First-principles data

Task: estimate the HSE06 ΔSCF on r2SCAN geometries result for a Zn atom (with a share of the trapped electrons; neighbours O at 1.90, 1.94 and 2.19 Å; nearest metal In at 2.72 Å; 1.76 Å from the defect) at an O vacancy with one H 3.8 Å away (charge -1; as H on metal; the missing O was bonded to 3 In and 1 Zn; the metals nearest to the vacant site are Zn at 1.8 Å, In at 1.8 Å, In at 2.2 Å, Zn at 2.9 Å and In at 3.2 Å) in amorphous oxide of In and Zn in the atomic ratio 2:1 (remark: not checked against measurements; a learned potential made the glass; it may ionize in a larger cell; metals trap two of the electrons, and in HSE06 such forms are almost never as stable as charge +1; without the cell's charged background, about 0.2 eV higher per unit of positive charge).
Answer: Zn 2p BE shift vs. mean Zn BE of the defect-free film -0.04 eV

Task: estimate the r2SCAN ΔSCF on r2SCAN+rVV10 geometries result for an N atom (bonded to N and 3 Ti of the surface) of adsorbed atomic N on NH/TiN(111) (1 ML, bulk-continuation N sites) (at a coverage of 1.08/nm²) (remark: its lab check passed, but had no case like this; an idealized termination; a bond of the surface opens).
Answer: BE(N 1s) relative to the Fermi edge with single-line experimental calibration 397.47 eV, N 1s CLS relative to the substrate component 0.25 eV, ΔBE_initial(N 1s) vs. substrate peak 0.09 eV and N 1s core-level shift from the substrate line (final-state part only) 0.16 eV